First-principles data

orthorhombic Na₄LiI₅ [No. 71] by PBEsol => harmonic average of the effective mass of holes over crystal directions 0.738 m_e, Voigt–Reuss–Hill shear modulus 9.88 GPa, aggregate Young's modulus Y (VRH) 25.05 GPa, Poisson's ratio (Hill) 0.267, longitudinal sound speed in the polycrystalline material 2.833 km/s
monoclinic CaPb₂SnTe₂S₂ [No. 10] by PBEsol (remark: doubtful: the cell and its end members may not have kept one structure) => enthalpy of mixing ΔH_mix from the P2/m end members CaPb₂SnTe₄ and CaPb₂SnS₄ 82.27 meV atom⁻¹
rhombohedral Na₂TiTeO₆ [No. 148], (112̄0) surface, 5.4 Å thick by PBEsol => calculated smallest direct gap 2.365 eV
tetragonal lithium metathioborate (LiBS₂) [No. 122] by HSE06 => harmonic average of the effective mass of holes over crystal directions 0.472 m_e